Computed values

When the reaction Si-O + CH3OH → Si-OCH3 + H-O of one molecule with one Si-O bond in borophosphosilicate glass with three B and two P to 14 Si (modelled as Si28B6P4O75) (at one 1.61 Å bond picked as typical, with the attacked Si bonded to 4 O, and the leaving O to 2 Si at an angle of 137° to the bond) is calculated with rev-vdW-DF2 on r2SCAN+rVV10 geometries (remark: not checked against measurements; the glass is a bond-switching model), the initial-state energy (molecule next to the bond) referenced to the free gas and the bare glass is 0.25 eV.
When Ge solute in TiC (titanium carbide) (No. 225) (rich limits from the elemental reference phases or the onset of spontaneous vacancy formation, neglecting secondary compound phases) is calculated with r²SCAN (remark: this method missed its lab check), the equilibrium activation energy Q for diffusion via C vacancies in the Ti-rich limit, measured from its lowest-energy site is 2.55 eV and the C-rich equilibrium activation enthalpy of diffusion via V_C, with its most stable site as the zero of energy is 3.36 eV.
We ran HSE on the Fe–Ge complex (Fe$_{Ga}$–Ge$_{Ga}$) in monoclinic gallium oxide (charge 0, spin 2, on the Ga site with 4 O at a mean 1.84 Å and the Ga site with 6 O at a mean 2.00 Å, about C1 symmetry, nucleus: O with 3 Ga at 1.84 to 2.02 Å and 1 Fe at 2.19 Å, 2.19 Å from the atom with the most spin) and found that its principal component of A(¹⁷O) with the smallest absolute value is -7.71 MHz, its principal component of A(¹⁷O) with the second-largest magnitude is -8.24 MHz, its ¹⁷O principal hyperfine coupling constant (largest in magnitude) is -13.6 MHz and its core contribution to the ¹⁷O Fermi contact term is 0.91 MHz.
When single Y atom on unsupported 1H-phase WS$_2$ monolayer with one substitutional O at an upper-face S site is calculated with HSE06+rVV10 on r2SCAN+rVV10 geometries (remark: not checked against measurements), the activation energy for passing through the sheet from above, starting from the landing site is 6.26 eV and the out-of-plane diffusion barrier across the sheet from the bottom side, from the landing site is 4.72 eV.